{"formula": "BaGa2Ge2O8", "sg": "P21/c", "xc": "hybrid DFT (HSE06)", "calculated E_gap [eV]": 5.32}
{"formula": "CaRuF5", "sg": "No. 15", "xc": "DFT (r2SCAN)", "effective mass of holes in the c direction [m₀]": 2.3}
{"formula": "PtVS2", "sg": "No. 194", "xc": "DFT (r2SCAN)", "mean atomic volume [Å^3/atom]": 15.5}
{"formula": "TaPtTe5", "sg": "No. 63", "xc": "r2SCAN+rVV10", "ωp [eV]": 3.07, "Fermi velocity vF (rms) [×10⁵ m/s]": 7.28, "ρ·λ [×10⁻¹⁶ Ω m²]": 39.8, "lowest plasma frequency ωp [eV]": 0.92, "plasma frequency along the direction where it is highest [eV]": 4.19, "product of bulk resistivity and mean free path (ρ0λ) along the optimal axis [×10⁻¹⁶ Ω m²]": 23.1}
{"formula": "Y5Ni", "sg": "C2/m", "xc": "DFT (r2SCAN)", "mean net atomic charge of Y from Bader analysis [e]": 0.48, "mean net atomic charge of Ni from Bader analysis [e]": -2.41}
{"formula": "Sr3Ni4Cu2P6", "sg": "No. 71", "xc": "DFT (r2SCAN)", "mean net atomic charge of Sr from Bader analysis [e]": 1.41, "mean net atomic charge of Ni from Bader analysis [e]": 0.06, "mean net atomic charge of Cu from Bader analysis [e]": 0.22, "mean net atomic charge of P from Bader analysis [e]": -0.82}
{"formula": "Rb(UO2)2(C2O4)2(OH)·2H2O", "sg": "No. 11", "xc": "r2SCAN+U shifted to the HSE06 gap", "long-wavelength refractive index": 1.65, "high-frequency dielectric constant": 2.71, "index of refraction at 589 nm": 1.67, "long-wavelength birefringence": 0.092, "refractive-index anisotropy at 589 nm": 0.102, "Abbe's number": 36}
{"formula": "Y4C2SbS", "sg": "P-6m2", "xc": "DFT (r2SCAN)", "R(450 nm) [%]": 35, "R(550 nm) [%]": 39, "R(633 nm) [%]": 38, "R(650 nm) [%]": 38}
{"formula": "Sc12Ni6Te", "sg": "No. 204", "xc": "DFT (r2SCAN)", "average QTAIM atomic volume of Sc [Å^3]": 14.4, "average QTAIM atomic volume of Ni [Å^3]": 24.8, "average QTAIM atomic volume of Te [Å^3]": 39.6}
{"formula": "C12H10N4O6", "sg": "C2/c", "xc": "hybrid DFT (HSE06)", "calculated E_gap [eV]": 2.87}
{"formula": "Cs2BiWO4(PO4)", "sg": "Ibca", "xc": "DFT (r2SCAN)", "energy above hull (E_hull) [meV per atom]": 0.0, "cohesive energy (E_coh) [eV/atom]": 5.17, "ρ [g/cm^3]": 5.58, "SOC-corrected formation energy [eV/atom]": -2.215}
{"formula": "lithium metagermanate", "sg": "No. 36", "xc": "DFT (r2SCAN)", "m*_DOS (electrons) [m₀]": 0.54, "electron effective density of states (Nc) at 300 K [cm⁻³]": 9.9e+18, "energy of the next conduction band above the lowest one [eV]": 3.29, "effective mass of a hole (m*h) [m₀]": 3.8, "hole density-of-states effective mass [m₀]": 7.6, "effective density of states in the valence band at 300 K [cm⁻³]": 5.2e+20}